Calculations on a TDMAZ adsorbate on the otherwise clean Pt(111) surface (coverage 0.94 × 10¹⁴ cm⁻², molecular state) with rev-vdW-DF2 yield a shortest bond from adsorbate Zr to surface Pt of 2.84 Å.